* LaIn3 in Pm-3m, spin-orbit: if heavy: r²SCAN electrical resistivity of a square nanowire 8 nm wide at 300 K (r2SCAN, with any SOC correction) 34.0 micro-ohm cm, density × phonon-limited electrical resistivity at 300 K 134.8 μΩ cm g/cm³
* 211 MAX phase Zr2AlC: r²SCAN electrical resistivity of a square nanowire 8 nm wide at 300 K (r2SCAN, with any SOC correction) 28.3 micro-ohm cm, electron momentum relaxation time at 300 K (Drude model) 13.71 fs, r2SCAN Ziman electron-phonon resistivity at 77 K, SOC-corrected where applicable 3.43 micro-ohm cm, r2SCAN plasma frequency 3.90 eV, (1/ρ)(dρ/dT) of the phonon-limited resistivity at 300 K in r2SCAN with any SOC correction 0.382 % per K, r2SCAN electrical resistivity anisotropy ratio (max/min, including any SOC correction) 4.60
* tetragonal intermetallic CaAg4Ga2 in P42/mnm, no. 136: r²SCAN electrical resistivity of a square nanowire 8 nm wide at 300 K (r2SCAN, with any SOC correction) 27.7 micro-ohm cm, Drude relaxation time at 300 K (r2SCAN, with any spin-orbit correction) 10.7 fs, r2SCAN Ziman electron-phonon resistivity at 77 K, SOC-corrected where applicable 3.27 micro-ohm cm, plasma frequency (r2SCAN, with any SOC correction) 5.28 eV, (1/ρ)(dρ/dT) of the phonon-limited resistivity at 300 K in r2SCAN with any SOC correction 0.347 % per K, ρ_max/ρ_min over crystal directions 1.08
* ZrTi3N4 in Cmmm: r²SCAN electrical resistivity of a square nanowire 8 nm wide at 300 K (r2SCAN, with any SOC correction) 25.8 micro-ohm cm, Drude relaxation time at 300 K (r2SCAN, with any spin-orbit correction) 4.4 fs, r2SCAN Ziman electron-phonon resistivity at 77 K, SOC-corrected where applicable 1.96 micro-ohm cm, plasma frequency (r2SCAN, with any SOC correction) 7.23 eV, (1/ρ)(dρ/dT) of the phonon-limited resistivity at 300 K in r2SCAN with any SOC correction 0.420 % per K, ρ_max/ρ_min over crystal directions 1.07
* B2 RuAl in Pm-3m: r²SCAN electrical resistivity of a square nanowire 8 nm wide at 300 K (r2SCAN, with any SOC correction) 11.6 micro-ohm cm, electron momentum relaxation time at 300 K (Drude model) 11.2 fs, r2SCAN Ziman electron-phonon resistivity at 77 K, SOC-corrected where applicable 0.91 micro-ohm cm, r2SCAN plasma frequency 8.02 eV, (1/ρ)(dρ/dT) of the phonon-limited resistivity at 300 K in r2SCAN with any SOC correction 0.373 % per K, r2SCAN electrical resistivity anisotropy ratio (max/min, including any SOC correction) 1.00
* monoclinic Sc6SeS5 in C2/m, no. 12: r²SCAN electrical resistivity of a square nanowire 8 nm wide at 300 K (r2SCAN, with any SOC correction) 51.2 micro-ohm cm, Drude relaxation time at 300 K (r2SCAN, with any spin-orbit correction) 5.8 fs, r2SCAN Ziman electron-phonon resistivity at 77 K, SOC-corrected where applicable 6.98 micro-ohm cm, plasma frequency (r2SCAN, with any SOC correction) 4.31 eV, temperature coefficient of resistivity (TCR) due to electron-phonon scattering at 300 K 0.364 % per K, r2SCAN electrical resistivity anisotropy ratio (max/min, including any SOC correction) 1.63
* tetragonal scandium zirconium nitride (ScZr4N4) in I4/m, no. 87: r²SCAN electrical resistivity of a square nanowire 8 nm wide at 300 K (r2SCAN, with any SOC correction) 38.2 micro-ohm cm, Drude relaxation time at 300 K (r2SCAN, with any spin-orbit correction) 8.1 fs, r2SCAN Ziman electron-phonon resistivity at 77 K, SOC-corrected where applicable 2.53 micro-ohm cm, r2SCAN plasma frequency 4.17 eV, (1/ρ)(dρ/dT) of the phonon-limited resistivity at 300 K in r2SCAN with any SOC correction 0.450 % per K, r2SCAN electrical resistivity anisotropy ratio (max/min, including any SOC correction) 1.58
* orthorhombic intermetallic Ca2Ni2Zn in Immm, no. 71: r²SCAN electrical resistivity of a square nanowire 8 nm wide at 300 K (r2SCAN, with any SOC correction) 19.9 micro-ohm cm, electron momentum relaxation time at 300 K (Drude model) 13.4 fs, r2SCAN Ziman electron-phonon resistivity at 77 K, SOC-corrected where applicable 3.20 micro-ohm cm, r2SCAN plasma frequency 4.65 eV, (1/ρ)(dρ/dT) of the phonon-limited resistivity at 300 K in r2SCAN with any SOC correction 0.350 % per K, r2SCAN electrical resistivity anisotropy ratio (max/min, including any SOC correction) 1.70